First-principles data

Mn2PN3 (space group Cmc21) by a study of an altermagnet's splitting in HSE06 (with r2SCAN's k-mesh correction) → mean altermagnetic splitting in HSE06 0.052 eV
wurtzite CoO by a test of r2SCAN+U's magnetic order (no splitting calculated) → mean altermagnetic splitting in HSE06 0.000 eV